Computed values

compound & symmetry & case & method & remark & result \\
\hline
reaction H2O* + O* → 2 OH* on Si-terminated Mo3Si(110) precovered with 11.8 O per nm² & - & 1.35 nm² cell & optB88-vdW//rev-vdW-DF2 & the same calculation in rev-vdW-DF2 missed its lab check on clean surfaces' barriers; the surface itself rearranges; an adsorbed state may be short-lived; the layer has a lower arrangement that the search missed; the layer rearranges into a higher form than its reference, and a lower one may exist; a lower minimum lies just before the saddle; the top lies below the separated reactants or products & activation barrier from the separately adsorbed reactants -0.09 eV \\
t-zirconium(IV) oxide & - & Ca atom occupying a Zr lattice site (Ca$_\text{Zr}$), in the growth that favours it most, with chemical potentials relative to the elements of -5.7 eV for Ca and -8.96 eV for Zr & r2SCAN with HSE06 band edges & not checked against measurements & formation energy with Fermi level at valence band top (charge 0) 2.68 eV \\
Zr$_2$Al$_2$O$_7$ in non-crystalline form & - & reaction Al-O + H2 → Al-H + H-O of one molecule with one Al-O bond, at one 1.73 Å bond picked as typical, with the attacked Al bonded to 4 O, and the leaving O to 2 Al and 1 Zr at angles of 117° and 130° to the bond & r2SCAN+rVV10 & not checked against measurements; a learned potential made the glass; other bonds change too; the search is unsure in glasses with a metal & energy of the molecule beside the bond before it reacts (relative to the free gas and the empty glass) 1.28 eV \\
gas-phase dissociation Y(allyl)3⁻ → Y(allyl)2⁻ + allyl & - & - & ωB97M-V//ωB97X-D3(BJ) & not checked against measurements; a ground state's spin is unsure & dissociation energy at 0 K 2.87 eV \\
hydroxylated α-Al2O3(0001), with 15.3 bridging OH per nm² & - & reaction O-AlMeCl* + H2O2 → O-AlCl(OMe)* + H2O (oxidant's insertion; following O-H* + AlMe2Cl → O-AlMeCl* + CH4; the grafted Al is bonded to one O and two OH of the surface), 1.37 nm² cell & r2SCAN+rVV10 & not checked against measurements; a structure isn't fully relaxed & activation barrier (from the adsorbed state) 0.51 eV; transition-state energy (relative to the separated reactants) -0.36 eV; reverse barrier (from the adsorbed products) 4.50 eV \\
C on O's site in a stack of monoclinic HfO2(001) between TiN(111) electrodes & - & 1.4 Å from the electrode's outer plane at interface 1, at a site bonded to 2 Hf + 1 Ti, 6.3×10¹³ per cm² & LAK & one site in one model; the defect moves or rebonds away from this site & number of Bader electrons that the electrode gains from the defect -0.85; Bader charge of the C atom -2.17 e \\
Nb at an W site in a-Ni$_{55}$W$_{45}$ & - & mean over sites & PBEsol on r2SCAN geometries & not checked against measurements; a learned potential made the glass; only 1 site gave a value & substitution energy (against bulk Nb and bulk W) -0.50 eV \\
cubic ordered Mg$_{0.125}$Zn$_{0.875}$Se & No. 216 & Ta atom occupying a Zn lattice site (Ta$_\text{Zn}$), an ordered alloy, on the 4b site with 4 Se neighbours at a mean 2.47 Å & r2SCAN with HSE06 band edges & spin-orbit coupling matters here, and is left out; less sure for a partly filled d or f shell; an unsure finite-size correction; the host's gap may be too narrow & transition level above valence band (+3/+2) 0.57 eV; transition level below conduction band (+3/+2) 1.92 eV \\
cubic nickel monoaluminide & No. 221 & germanium atoms randomly occupying aluminum lattice sites, 11.8 per 100 lattice sites, or 24% of the Al sites & PBEsol & - & typical distance from Ge to the nearest Ge 3.00 Å; typical distance from Ge to the nearest Al 2.84 Å; typical distance from Ge to the nearest Ni 2.44 Å; typical distance from Al to the nearest Al 2.83 Å; typical distance from Al to the nearest Ni 2.47 Å; typical distance from Ni to the nearest Ni 2.82 Å \\
H-terminated Si$_{0.5}$Ge$_{0.5}$(100)-(2×1) (one H per dimer atom) after addition of 1.6 HF per nm² & - & recoil ejection of H from the surface, kick along the outward normal to the H atom, which has 1 H-Ge bond to the surface and is outermost, 1.22 nm² cell at 0 K & r2SCAN & not checked against measurements & frozen-atom removal energy (to take neutral H far away with every atom frozen) 3.17 eV \\
cubic yttrium sesquioxide & No. 206 & complex formed by a Ca atom occupying an Y lattice site and a Si atom occupying an Y lattice site (Ca$_\text{Y}$–Si$_\text{Y}$), charge +1, C1 symmetry, local vibrational mode: the highest of 4, mainly a stretch of O-Si & RPBE at r2SCAN's lattice & its lab check passed, but had no case like this & harmonic wavenumber 774 cm-1 \\
bare β-Si3N4(0001) & - & C atom (bonded to 3 H and N; C-N 1.48 Å; one of 4 alike) of intact adsorbed ZrCp(NMe2)3, coverage 0.67 per nm² & HSE06 ΔSCF on r2SCAN+rVV10 geometries & its lab check passed, but had no case like this; the surface is metastable, as it has a lower form; partly dissociated, with a bond stretched by over 18% & core-level C 1s binding energy (from the vacuum level of the adsorbate-free surface, calibrated to one measured line) 290.70 eV \\
(10-10)-oriented LaCl$_3$ surface & - & reaction La* + 3 Cl* + C2H6(g) → La vacancy + LaCl2(C2H5)(g) + HCl(g) at a top La atom (originally bonded to 8 Cl), 1.96 nm² cell & ωB97M-V//r2SCAN+rVV10 & r2SCAN+rVV10 missed its lab check on which materials etch & overall reaction energy per atom removed 8.05 eV \\
Co_i in amorphous Na$_2$Si$_2$O$_5$ & - & charge +3, mean over cells' lowest sites & r2SCAN & this method missed its lab check; a learned potential made the glass & distance from Co to its nearest atom 1.81 Å \\
baddeleyite-type hafnium(IV) oxide & - & complex formed by a Sr atom occupying a Hf lattice site and a W atom occupying a Hf lattice site (Sr$_\text{Hf}$–W$_\text{Hf}$), charge 0 & r2SCAN & - & Bader charge of O (one atom 3.2 Å from the defect's centre) -1.35 e; Bader charge of O (one atom 3.3 Å from the defect's centre) -1.28 e; Bader charge of O (one atom 3.6 Å from the defect's centre) -1.34 e; Bader charge of O (one atom 3.7 Å from the defect's centre) -1.29 e; Bader charge of O (one atom 4.0 Å from the defect's centre) -1.35 e; Bader charge of Hf (mean over 2 atoms 4.5 Å from the defect's centre) 2.65 e \\
isolated Co adatom on Mo(110) whose top layer contains Cr at a fraction of 1/4 & - & - & PBEsol & the same calculation in r2SCAN+rVV10 missed its lab check on metal adatoms; the program warned about an electronic state; functionals disagree on its spin; the added element's arrangement is assumed & adsorption energy from the free atom (negative if bound) -5.406 eV \\
4H-SiC & P63mc & As on Si's site next to Ti on Si's site, 4H polytype, charge 0, spin 1/2, on the hexagonal site of Si and the quasi-cubic site of Si, about Cs symmetry, nucleus: Si with 4 C at 1.85 to 1.91 Å, 2.96 Å from the atom with the most spin, mean of 2 alike & DD-PBE0 on HSE06 geometries & the isotropic part lacks core polarization & isotropic ²⁹Si hyperfine coupling a -11.5 MHz; axial ²⁹Si hyperfine coupling b (A∥ = a + 2b) -0.64 MHz \\
an O vacancy in amorphous Ga-Zn oxide (Ga:Zn = 5:1) & - & 174-atom sample no. 4 & HSE06 (relaxed in HSE06) + transition-state theory with r2SCAN prefactors & a learned potential made the glass; not checked against measurements; corrected for the glass's own relaxation & log10 of the defect's diffusivity in cm²/s (at 100 °C, Fermi level at the conduction band minimum, with trapping at charge 0) -38.1 \\
hexagonal tantalum(III) nitride & No. 189 & ε-phase structure, in shear on (01-10) along [2-1-10], other stresses relaxed & PBEsol & the same calculation in r2SCAN missed its lab check & ideal shear strength (first peak of the true stress) 33.2 GPa \\
gas-phase reaction SiH(CH$_3$)(OH)$_2$ + H$_2$O → SiH(OH)$_3$ + CH$_4$ & - & - & PBE0-D3(BJ)//ωB97X-D3(BJ) & - & reaction enthalpy at 298 K -107.3 kJ/mol \\
amorphous In-Zn oxide (In:Zn = 2:1) & - & O atom (bonded to 3 In and 1 Zn; 3.94 Å from the defect) at interstitial H (charge -1; as a hydroxyl; nearest metals Zn at 2.1 Å, Zn at 2.4 Å, In at 2.7 Å, In at 2.8 Å and In at 2.9 Å) & HSE06 on r2SCAN geometries & such values missed their lab check; a learned potential made the glass; it may ionize in a larger cell; metals trap two of the electrons, and in HSE06 such forms are almost never as stable as charge +1 & quadrupole coupling C_Q of ¹⁷O -1.99 MHz \\
polar orthorhombic (Pca21) HfO2 with Y on 6.25% of the cation sites and compensating vacancies on 1.56% of the O sites & - & (111) film at -1% biaxial strain, one quasi-random Hf30Y2O63 cell, uniform polarization reversal with oxygen crossing the cation planes, through Pbcm & r2SCAN+rVV10 & not checked against measurements & switching barrier 158.9 meV per formula unit; energy of the reversed state relative to the start, with the dopants left in place 6.0 meV per formula unit; spontaneous polarization (half the charge switched along c) 66.7 μC/cm²; spontaneous polarization (normal to the film) 39.3 μC/cm² \\
rock-salt lead monosulfide & - & B atom occupying a Pb lattice site (B$_\text{Pb}$) & r2SCAN+rVV10 with HSE06 band edges & this method missed its lab check & highest stable charge 1 e; lowest stable charge 0.00 e \\
a-In-Zn-O (cation ratio In:Zn = 5:1) & - & O atom (neighbours In at 2.14 Å (which has 5 O), In at 2.18 Å (6 O), In at 2.18 Å (6 O), In at 2.37 Å (6 O); 3.35 Å from the defect) at an O vacancy (charge +2; the missing O was bonded to 2 In and 1 Zn; nearest metals Zn at 2.1 Å, In at 2.5 Å, In at 2.5 Å, Zn at 2.6 Å and In at 3.4 Å) & r2SCAN ΔSCF & not checked against measurements; a learned potential made the glass; without the cell's charged background, about 0.2 eV higher per unit of positive charge & core-level O 1s binding-energy shift (relative to its element's mean in the defect-free film) -0.15 eV \\